First-principles data

Compound	Case	Functional	Remark	Segregation energy from the same sort of site in bulk Al3Sc (negative if bound) (most stable site) [eV]
Zn substituting for Sc at the Σ5 (310)[001] symmetric tilt grain boundary in L12 Al3Sc	0.95 solute atoms per nm²	DFT (r2SCAN)	not checked against measurements	-1.03